Calculated properties

At the r²SCAN level, a Ga atom (bonded to 4 O and 1 H; to 4 O without the defect; 1.83 Å from the defect) at an O vacancy holding one H (charge -1; as H on metal; the missing O was bonded to 3 Ga; nearest metals Ga at 1.8 Å, Ga at 1.9 Å, Ga at 2.3 Å, Zn at 3.1 Å and Zn at 3.2 Å) in amorphous Ga-Zn oxide (Ga:Zn = 1:1) (remark: such values missed their lab check; a learned potential made the glass; metals trap two of the electrons, and in HSE06 such forms are almost never as stable as charge +1; the sign means little, as η is near 1) shows a quadrupole interaction constant C_Q of the ⁷¹Ga nucleus of -18.8 MHz and an EFG asymmetry parameter η of 0.97. At the r²SCAN+rVV10 level, a 3-atom Ir cluster on α-cristobalite SiO2(101) with 4.9 single silanols per nm² (lowest form found, unreacted with the surface) (remark: this method missed its lab check; rests on an intact structure that is metastable against reacting with the surface) shows an energy per atom relative to the bulk metal of 4.10 eV and a cohesive energy per atom of the adsorbed cluster, including its bonding to the surface, vs. free atoms (positive = bound) of 3.48 eV. According to r²SCAN, an N vacancy near the interface of SiO2 on Si3N4 (0.3 Å into the amorphous Si3N4 from interface 2, at a site bonded to 3 Si) (remark: one site in one model; the same calculation in HSE06 missed its lab check) has a disproportionation energy U_eff for 2 D^q → D^(q+1) + D^(q−1), q = 0 of -1.16 eV. According to r²SCAN+rVV10, a 3-atom Ir cluster on the bare (001) surface of tetragonal, β-Mo2N-type W2N (lowest-energy configuration found, surface reaction allowed) (remark: this method missed its lab check; it reacts with the surface, and a lower structure may well be missing; the slab's magnetism may be an artefact; the surface is metastable, as it has a lower form) has an energy gain per atom on clustering of isolated adatoms (positive if clustering is favourable) of 0.07 eV, an energy per atom relative to the bulk metal of -0.22 eV and a cohesive energy per atom of the adsorbed cluster, including its bonding to the surface, vs. free atoms (positive = bound) of 7.80 eV. According to r²SCAN, Fe on Si's site at the 90° Shockley partial in Si [Fd-3m] (Burgers vector 1/6⟨112⟩, line along ⟨110⟩, glide plane (111), core structure: glide set, with the double-period reconstruction, one defect per 15.4 Å of line) (remark: this method missed its lab check) has a defect–dislocation interaction energy, attraction counted as positive, Fermi energy 0.07 eV above the valence band edge of 0.97 eV and a defect–dislocation interaction energy, attraction counted as positive, Fermi energy 0.59 eV above the valence band edge of 0.95 eV. At the ωB97M(2)//PBE0-D3(BJ) level, the gas-phase reaction WH6 + NH3 → WH5(NH2) + H2 (remark: not checked against measurements; the reactants first form a complex; the barrier from the reactants' complex may be much higher) shows a one-step activation enthalpy at 298 K relative to the separated reactants of -10.0 kJ/mol. According to harmonic transition-state theory on optB88-vdW//rev-vdW-DF2, the reaction cyclo[CH2CH2CH2CH2CH2]* → cyclo[CH2CH2CH2CH2CH]* + H* on Si-terminated NbSi2(10-12) (remark: the same calculation in rev-vdW-DF2 missed its lab check on barriers) has a log10 of the forward rate constant in s⁻¹ at 200 °C of -1.3, a log10 of the forward rate constant in s⁻¹ at 300 °C of 0.9, a log10 of the forward rate constant in s⁻¹ at 400 °C of 2.5, a log10 of the reverse reaction rate per site in s⁻¹ at unit coverages and 300 °C of -0.8 and a log10 of the reaction probability per incident gas molecule at 300 °C of -10.4. According to HSE, amorphous indium zinc oxide (In:Zn = 1:1 in atomic ratio) with interstitial oxygen (at a site where it rests at charge 0 as a peroxide ion, with O bonded to Zn at 1.98 Å, Zn at 2.10 Å, In at 2.62 Å, and O bonded to Zn at 2.03 Å, In at 2.11 Å, Fermi level at the conduction band minimum, against ½O2) (remark: a learned potential made the glass; not checked against measurements, and a related check on crystals missed; a single hole may be bound too weakly; one site in one model) has an energy of formation for charge state -1 of 1.00 eV. At the ωB97M-V//ωB97X-D3(BJ) level, the gas-phase dissociation ZnEt(iBu)⁺ → Zn(iBu)⁺ + C2H5 (remark: not checked against measurements) shows a dissociation energy D_0 of 1.51 eV. At the r²SCAN+rVV10//rev-vdW-DF2 level, CN-covered Mo(321) (supercell area of 1.11 nm²) shows a Ē_f per adsorbate (θ = 9.9 nm⁻², zero of energy: CH4(g), NH3(g), H2(g)) of 1.25 eV and a Ē_f per adsorbate (θ = 10.8 nm⁻², zero of energy: CH4(g), NH3(g), H2(g)) of 1.40 eV. According to optB88-vdW//r²SCAN+rVV10, methoxo(methyl)bis(methylcyclopentadienyl)hafnium adsorbed on a full inhibitor layer of trimethoxy(propyl)silane (bound by Si(nPr)(OMe)3 → SiC5H13O2* + CH2O* + ½ H2; 2.0 per nm²), less one molecule per cell, on bare W(110) surface (surface cell area 1.48 nm²) (remark: not checked against measurements; the reference layer relaxed to a lower form) has an adsorption energy of the intact molecule, negative when bound of -1.63 eV. At the RPBE on r²SCAN+rVV10 geometries level, the short-circuited CoSi2/o-HfO2/CoSi2 heterostructure (polar Pca2_1 phase, Si-terminated electrodes, all layers (111)-oriented) (6-cation-layer film, CaF2-type CoSi2 electrodes strained to the film's lattice, monodomain, sharp interfaces, polarization referenced to the cubic fluorite phase) (remark: the same calculation in HSE06 missed its lab check; the electrode is strained by up to 5.3%) shows an electron injection barrier at the electrode from which the polarization points away of 1.64 eV, an E_C − E_F at the interface that the polarisation points towards of 1.93 eV, a hole SBH at the interface on the tail side of the polarization vector of 2.92 eV and a Φ_p (P pointing toward the interface) of 2.63 eV. At the r²SCAN+rVV10 level, Gd-doped monoclinic ZrO2 (P21/c) with Gd on 12.5% of cation sites and charge-compensating vacancies on 3.12% of O sites (in-plane lattice fixed to the polar phase's (001) plane at -2% biaxial strain, most stable orientation of this phase, one Zr28Gd4O62 special quasirandom structure) shows an average Z*_Born(Gd) of 4.02 e, an average Z*_Born(Zr) of 5.25 e and an average Z*_Born(O) of -2.63 e. According to r²SCAN+rVV10, a free-standing (011) film of 10 cation layers cut from polar orthorhombic (Pca21) Hf0.5Zr0.5O2 (polar axis c, Hf and Zr in alternate planes, bare) (remark: this method missed its lab check; it may have no barrier to the lower form; only metastable) has a relaxation of the metal-layer spacing d_1,2 compared with the bulk crystal (first layer on the positive side of the polarization) of -1.7 %, a relaxation of the metal-layer spacing d_2,3 compared with the bulk crystal (first layer on the positive side of the polarization) of -2.5 %, a relaxation of the metal-layer spacing d_3,4 compared with the bulk crystal (first layer on the positive side of the polarization) of 0.6 %, a relaxation of the metal-layer spacing d_4,5 compared with the bulk crystal (first layer on the positive side of the polarization) of 1.8 %, a relaxation of the metal-layer spacing d_5,6 compared with the bulk crystal (first layer on the positive side of the polarization) of -0.2 % and a relaxation of the metal-layer spacing d_6,7 compared with the bulk crystal (first layer on the positive side of the polarization) of 3.1 %. According to ωB97M-V without VV10//ωB97X-D3(BJ), gaseous GaMe(nPr) (name: methyl(propyl)gallium) (remark: not checked against measurements) has a rotationally averaged electronic polarisability in the static limit of 13.5 Å³. According to harmonic transition-state theory on RPBE//rev-vdW-DF2, *Ru(CH2CHCHCH2) → *Ru(CH2CHCHCH) + *H over Ru(10-15) has a log10 of the forward rate constant in s⁻¹ at 200 °C of 7.3, a log10 of the forward rate constant in s⁻¹ at 300 °C of 8.3, a log10 of the forward rate constant in s⁻¹ at 400 °C of 9.0 and a log10 of the reverse reaction rate per site in s⁻¹ at unit coverages and 300 °C of 5.6. According to scalar-relativistic CCSD(T), an isolated neutral C–Zr atom pair (energies in the center-of-mass system, collision at zero impact parameter, lowest state found) (remark: not checked against measurements; less sure, as one determinant describes the pair poorly) has a closest-approach distance at 100 eV of 0.814 Å. According to r²SCAN, an O atom (bonded to 4 In; 2.57 Å from the defect) at an O vacancy (charge 0; the missing O was bonded to 4 In; nearest metals In at 1.9 Å, In at 2.0 Å, In at 2.6 Å, In at 2.6 Å and In at 3.6 Å) in amorphous In-Ga-Zn oxide (In:Ga:Zn = 3:1:1) (remark: not checked against measurements; a learned potential made the glass; with the core hole its sign may differ) has an initial-state contribution to the O 1s binding energy shift from the average over O atoms in the defect-free film of 0.08 eV and a ΔE_B(O 1s, initial state) with respect to the same site in the defect-free cell of 0.40 eV. According to rev-vdW-DF2, the elementary step COH* → OH* + C* on Ti5Si3(0001) with mixed Si/Ti termination (remark: not checked against measurements; the program warned about an electronic state) has a reaction energy for separately adsorbed reactants and products of -2.39 eV. According to HSE06 ΔSCF on r²SCAN+rVV10 geometries, a C atom (in C6H15O3Si; bonded to 3 H and C; one of 3 alike) of reacted Si(OEt)4 (split into C6H15O3Si (on O and Zn) and C2H5O (on Zn)) on bare a-InGaZnO4 (adsorbed at a surface density of 0.86 × 10¹⁴ per cm²) (remark: its lab check passed, but had no case like this; one small patch, and a learned potential made the glass; other products may be lower) has a C 1s core-level binding energy (CLBE, from the surface's pre-adsorption vacuum level, aligned to one measured peak) of 290.53 eV. At the LAK on r²SCAN geometries level, an O atom (bonded to 2 In and 2 Zn; 2.56 Å from the defect) at an O vacancy (charge +2; the missing O was bonded to 1 In and 3 Zn; nearest metals Zn at 1.9 Å, In at 2.6 Å, Zn at 2.7 Å, Zn at 2.7 Å and Zn at 3.1 Å) in amorphous indium-zinc oxide (1:3 In:Zn) (remark: such values missed their lab check; a learned potential made the glass; the sign means little, as η is near 1) shows an oxygen-17 quadrupolar coupling C_Q of -2.38 MHz. According to HSE06 (relaxed in HSE06) + transition-state theory with r²SCAN prefactors, interstitial H in amorphous In-Ga-Zn oxide (In:Ga:Zn = 2:1:2) (161-atom sample no. 1) (remark: a learned potential made the glass; the activation energy is too high, to judge by measurements) has an Arrhenius E_a of defect diffusivity D, charge +1, 100–400 °C of 1.12 eV and a log10 of the diffusion prefactor in cm²/s (charge +1, 100 to 400 °C) of -0.8. According to harmonic transition-state theory on optB88-vdW//rev-vdW-DF2, the reaction Al(N(CH3)2)3Br* → Al(N(CH3)2)2Br* + N(CH3)2* on Al-terminated γ-TiAl(110) (remark: the same calculation in rev-vdW-DF2 missed its lab check on barriers) has a log10 of the forward rate constant in s⁻¹ at 200 °C of 6.9, a log10 of the forward rate constant in s⁻¹ at 300 °C of 8.0, a log10 of the forward rate constant in s⁻¹ at 400 °C of 8.8 and a log10 of the reverse reaction rate per site in s⁻¹ at unit coverages and 300 °C of 2.7. At the r²SCAN+rVV10 level, the reaction O-H* + MoCl5 → O-MoCl4* + HCl at a full inhibitor layer of butanethiol (bound by BuSH + OH* → C4H9S* + H2O; 3.1 per nm²) on non-crystalline Ta2O5 with 4.7 surface OH groups per square nanometer (surface cell area 1.27 nm²) (remark: not checked against measurements; from a constrained structure, not a true saddle; one patch of a glass that a learned potential made; other bonds change too; the reference layer relaxed to a lower form; the slab has a lower form) shows a ΔE_TS (vs. separated reactants) of -0.51 eV and a TS energy on the inhibited surface relative to that on the uninhibited surface, each at its best site of 1.63 eV. According to HSE, a Si dangling bond (backed by three Si) with P in place of the Si near the interface of Al2O3 on Si(001) (0.9 Å into the Si from interface 1, the upper (001) face of Si against Al2O3) (remark: one site in one model; not checked against measurements) has a passivation reaction energy (negative if exothermic) exchanging atoms with black P and Si (Fermi level at mid-gap of Si) of -1.60 eV. At the LAK on r²SCAN geometries level, an O atom (bonded to 1 In, 1 Ga and 2 Zn at 1.96 to 2.17 Å) in amorphous In-Ga-Zn oxide (In:Ga:Zn = 1:2:1) (defect-free, quenched sample 1) (remark: such values missed their lab check; a learned potential made the glass) shows an oxygen-17 quadrupolar coupling C_Q of 3.46 MHz. At the r²SCAN+rVV10 with PBEsol's Born charges and ε∞ level, a TiO2/SnO2 superlattice (anatase structure, (001) orientation) (3 and 1 cation planes in turn, stress-free, space group P-4m2, the ideal anatase cell's axes a ≤ b, single domain at 0 K and fixed strain) (remark: this method missed its lab check) shows an ε_r (E ⊥ layers, between ±1 MV/cm) of 18.2, a field-induced out-of-plane polarization at 1 MV/cm of 1.53 μC/cm2 and an out-of-plane ESD at 1 MV/cm of 0.76 J/cm³. According to RPBE on rescaled rev-vdW-DF2 geometries, Si in place of one Mo atom 1.7 Å below the Si-terminated hexagonal MoSi2(10-11) surface (Si displaced from the lattice site after relaxation) (remark: the same calculation in rev-vdW-DF2 missed its lab check on pure metals) has an E_sub (Si replacing Mo, solid Si and Mo as references) of 2.05 eV and a segregation energy E_seg with respect to the same type of site at a depth of 4.6 Å (negative if this site is favoured) of -2.05 eV. At the PBE0-D3(BJ)//ωB97X-D3(BJ) level, the gas-phase dissociation RuHCl → RuCl + H (remark: not checked against measurements; a ground state's spin is unsure) shows a BDE(0 K) of 2.36 eV. At the r²SCAN with semicore states level, an O atom (bonded to 3 In at 1.99 to 2.11 Å) in amorphous indium-zinc oxide (5:1 In:Zn) (non-defective cell, melt-quench realization 1) (remark: such values missed their lab check; a learned potential made the glass) shows an oxygen-17 quadrupolar coupling C_Q of 4.70 MHz. According to harmonic transition-state theory on RPBE//rev-vdW-DF2, CH3CH(CH3)NC(CH3)N* + O* → CH3C(CH3)NC(CH3)N* + OH* on Cu(111) has a lg(k_f/s⁻¹) at 200 °C, site-normalised, unit coverages of 4.0, a lg(k_f/s⁻¹) at 300 °C, site-normalised, unit coverages of 5.5, a lg(k_f/s⁻¹) at 400 °C, site-normalised, unit coverages of 6.6 and a log10 of the reverse reaction rate per site in s⁻¹ at unit coverages and 300 °C of 0.6. According to r²SCAN ΔSCF, an In atom (with a share of the trapped electrons; neighbours O at 2.06, 2.21 and 2.24 Å; nearest metal In at 2.84 Å; 4.22 Å from the defect) at interstitial H (charge -1; as a hydroxyl; nearest metals Zn at 2.4 Å, In at 2.6 Å, In at 2.6 Å, In at 3.0 Å and In at 3.0 Å) in amorphous 4:2:3 indium-gallium-zinc oxide (remark: not checked against measurements; a learned potential made the glass; it may ionize in a larger cell; metals trap two of the electrons, and in HSE06 such forms are almost never as stable as charge +1; includes a lasting rearrangement of the glass; without the cell's charged background, about 0.2 eV higher per unit of positive charge) has an In 3d chemical shift in binding energy, referenced to the average of all In sites in the defect-free film of -0.37 eV.